HSE06@PBE predicts that SrCaNCl (R3m) has a calculated minimum vertical band gap of 3.412 eV.

PW91 predicts that a nanosheet of CdCl2 has a calculated minimum vertical band gap of 3.884 eV.

HSE06@PBE predicts that Li2TaSbO6 (R3) has a calculated minimum vertical band gap of 5.509 eV.

HSE06@PBE gives SnSiO4 (I41md) a calculated minimum vertical band gap of 3.958 eV.